Computed values

Compound, Space group, Case, Functional, Result, experiment
Ba2VO3N, Pnma, -, r2SCAN, density ρ 5.29 g cm⁻³; E_hull (compound itself excluded from the hull) -61 meV atom⁻¹; cohesive energy 5.79 eV per atom, -
CaMnO2, Pmmn, -, PBEsol, density ρ 4.43 g cm⁻³, -
Li2MnN2, Ibam, -, r2SCAN+rVV10, density ρ 3.24 g cm⁻³; cohesive energy 3.93 eV per atom, -
ordered CuHf0.5Zr0.5Se2, P3m1, -, r2SCAN, density ρ 7.14 g cm⁻³; cohesive energy 4.64 eV per atom; Fermi-level density of states 0.588 per eV per atom, -
Ir2VGa, I4/mmm, -, r2SCAN, density ρ 15.17 g cm⁻³; E_hull (compound itself excluded from the hull) 11 meV atom⁻¹; cohesive energy 5.99 eV per atom; Fermi-level density of states 0.64 per eV per atom, -
β-Ag2CdI4, I-4, -, r2SCAN+rVV10, density ρ 5.45 g cm⁻³; E_hull (compound itself excluded from the hull) 18 meV atom⁻¹; cohesive energy 2.37 eV per atom, -
LuBr3, R-3, -, r2SCAN+D4, density ρ 5.14 g cm⁻³; E_hull (compound itself excluded from the hull) -411 meV atom⁻¹, density = 5.17 g/cm³ (given as specific gravity)
ScCoSi, Pnma, -, r2SCAN, density ρ 5.07 g cm⁻³; E_hull (compound itself excluded from the hull) -57 meV atom⁻¹; cohesive energy 5.26 eV per atom; Fermi-level density of states 0.42 per eV per atom, -
Na2Cu5S5, R3m, -, r2SCAN, density ρ 4.25 g cm⁻³; E_hull (compound itself excluded from the hull) 23 meV atom⁻¹; cohesive energy 3.59 eV per atom; Fermi-level density of states 0.64 per eV per atom, -
Lu3BiN, Pm-3m, -, PBE, density ρ 11.76 g cm⁻³; E_hull (compound itself excluded from the hull) 208 meV atom⁻¹; cohesive energy 4.86 eV per atom; Fermi-level density of states 0.98 per eV per atom, -
IrPdB, Fdd2, -, PBE, density ρ 13.61 g cm⁻³; cohesive energy 6.04 eV per atom; Fermi-level density of states 0.45 per eV per atom, -
ordered GeSe0.5S0.5, Pmc21, -, r2SCAN+rVV10, density ρ 4.75 g cm⁻³; E_hull (compound itself excluded from the hull) 31 meV atom⁻¹; cohesive energy 3.72 eV per atom, -
K2V2HCl5, Amm2, -, r2SCAN+rVV10, density ρ 2.64 g cm⁻³; E_hull (compound itself excluded from the hull) 55 meV atom⁻¹; cohesive energy 3.78 eV per atom, -
SrIr, Pnma, spin polarisation off, r2SCAN, density ρ 8.35 g cm⁻³; cohesive energy 4.79 eV per atom; Fermi-level density of states 0.40 per eV per atom, -
Be2B3, I-4, -, PBE, density ρ 2.43 g cm⁻³; E_hull (compound itself excluded from the hull) -10 meV atom⁻¹; cohesive energy 5.27 eV per atom; Fermi-level density of states 0.08 per eV per atom, -
NbSeBr, P21/m, -, r2SCAN+rVV10, density ρ 5.90 g cm⁻³; E_hull (compound itself excluded from the hull) 29 meV atom⁻¹; cohesive energy 4.73 eV per atom; Fermi-level density of states 0.36 per eV per atom, -